Calculated properties

With DFT (PBEsol), we obtain for CdZn3O4 (Cm) (remark: without LO-TO splitting) a highest-frequency Γ mode without LO–TO splitting of 530 cm^-1.
Calculations on the (001) surface of Ag4WO4 (I4/mmm) (9.7 Å film) with revTPSS yield a theoretical energy gap of 1.47 eV.
Calculations on the point defect Te(Se) in MgZnSSe (P3m1) (1/9 substitution) with PBE+D3 (remark: doubtful: it includes the strain energy of another functional's geometry) yield a ΔE_sub of 0.76 eV.
With PBE+D3(BJ), we obtain for the point defect Re(Mo) (site 2 of 2) in WMo3S8 (P-6m2) (1/12 substitution) a lattice parameter along the a axis of 3.147 Å, a c-axis length of 24.12 Å, an average distance from the impurity site to the 6 nearest atoms of 2.392 Å and a relative variation of the volume per atom of -0.415 %.
With DFT (PBE), we obtain for the (110) zircon-type calcium chromate surface (7.8 Å thick film) (remark: doubtful) an ionization potential of 7.41 eV.
With r²SCAN+D3(BJ), we obtain for TiBr2Cl2 (C2) (remark: doubtful) a harmonic mean of the directional hole effective masses of 1.758 mₑ.
With r²SCAN+D3(BJ), we obtain for a two-dimensional crystal of Sn2S3Se (P21/m) (1 layer thick) an ionization potential of 6.55 eV.
Experimentally, TiO2 (anatase, I41/amd) has a mean surface energy of 0.7 J/m². With r²SCAN+rVV10, we obtain for the (110) anatase titanium dioxide surface (I41/amd) (12.0 Å thick film) a surface energy per unit area of 1.57 J m⁻².
Calculations on Ca2ZrRuO6 (I4/m) with DFT (PBE) yield a magnetic moment per atom of 0.20 μB per atom.
Calculations on Se3S (Im-3m) with DFT-LDA yield a K_0 of 90 GPa.
With DFT (PBEsol), we obtain for the point defect Mo(Mn) in BaMn2Sb2 (I4/mmm) (25% Mo-doped) (remark: not the ground state) a lattice parameter along the a axis of 4.270 Å, a c-axis length of 13.72 Å, an average distance from the impurity site to the 4 nearest atoms of 2.652 Å and a relative variation of the volume per atom of 1.271 %.
Experiment gives Ni3S2 (R32) a formation enthalpy of -216 kJ/mol (298 K). Calculations on nickel subsulfide (R32) with DFT (PBE) yield a ΔH_f of -0.38 eV/atom.